Calculations on Si-site Sn (Sn$_{\mathrm{Si}}$) (site 1 of 3) in Ge$_4$Si$_3$C (R3m, No. 160) (on 1 of 12 sublattice sites) with DFT (r2SCAN) yield a density of states within about 0.4 eV of the Fermi level of 0.092 states/eV per atom.

Calculations on C-site N (N$_{\mathrm{C}}$) (3-fold site) in TaSiC$_2$ (P6$_3$mc, No. 186) (6.25% N-doped) with DFT-PBE yield a density of states within about 0.4 eV of the Fermi level of 0.360 states/eV per atom.

With DFT-PBEsol, we obtain for a neutral missing Ti atom (v$_{\mathrm{Ti}}$) (next to 1 C and 5 N) in Ti$_4$CN$_3$ (Cmmm, No. 65) (32 atoms/cell) a density of states within about 0.4 eV of the Fermi level of 0.302 states/eV per atom.

With rSCAN, we obtain for Ir-site Pt (Pt$_{\mathrm{Ir}}$) in A15 IrMo$_3$ (12.5% Pt-doped) a density of states within about 0.4 eV of the Fermi level of 1.062 states/eV per atom.

With revTPSS, we obtain for InBSb$_2$ (P$\bar{4}$m2, No. 115) a density of states within about 0.4 eV of the Fermi level of 0.157 states/eV per atom.

With LAK, we obtain for HfWC (P3m1) a density of states within about 0.4 eV of the Fermi level of 0.260 states/eV per atom.

With DFT-PBEsol, we obtain for B2 MnPd (Pm$\bar{3}$m, No. 221) a density of states within about 0.4 eV of the Fermi level of 0.568 states/eV per atom, a spin polarisation near the Fermi level of -44.70 %, a largest spin moment on one atom of 3.879 μB, a Drude plasma energy (mean over directions) of 6.588 eV and a resistivity times mean free path, ρλ (mean over directions) of 8.123 10⁻¹⁶ Ω m². In experiments on MnPd (P4/mmm), the ordered moment is 4.4 μB (for Mn, neutron diffraction).

Calculations on TaW3CN3 (P3m1) with DFT (r2SCAN) yield a density of states within about 0.4 eV of the Fermi level of 0.263 states/eV per atom.

With DFT (r2SCAN), we obtain for Hf2Ta3C5 (C2/m) a density of states within about 0.4 eV of the Fermi level of 0.234 states/eV per atom.

Calculations on ZrTe (P-6m2) with DFT-PBEsol yield a density of states within about 0.4 eV of the Fermi level of 0.244 states/eV per atom.

With rSCAN, we obtain for Ti-site Zr (Zr$_{\mathrm{Ti}}$) in beta-TiCl$_3$ (25% Zr-doped) a density of states within about 0.4 eV of the Fermi level of 0.386 states/eV per atom.

Calculations on SnGeSb4Te8 (P2/m) with DFT (r2SCAN) yield a density of states within about 0.4 eV of the Fermi level of 0.387 states/eV per atom.

Calculations on S-site As (As$_{\mathrm{S}}$) in Cu$_2$S (I4$_1$/amd, No. 141) (on 1 of 8 sublattice sites) with DFT (LDA) (remark: doubtful) yield a density of states within about 0.4 eV of the Fermi level of 0.177 states/eV per atom.

With DFT-PBE, we obtain for Pt-site Ag (Ag$_{\mathrm{Pt}}$) (site 3 of 4) in ordered PtGe$_{0.25}$Si$_{0.75}$ (Pm, No. 6) (on 1 of 16 sublattice sites) a density of states within about 0.4 eV of the Fermi level of 0.273 states/eV per atom.

Calculations on a neutral Se-on-Pd antisite (Se$_{\mathrm{Pd}}$) (next to 6 Te) in Pd$_2$Te$_2$SeS (P3m1, No. 156) (36 atoms/cell) with r2SCAN+D3(BJ) yield a density of states within about 0.4 eV of the Fermi level of 0.429 states/eV per atom.

Calculations on Ni$_4$MoV (C2/m, No. 12) with TPSS yield a density of states within about 0.4 eV of the Fermi level of 0.786 states/eV per atom.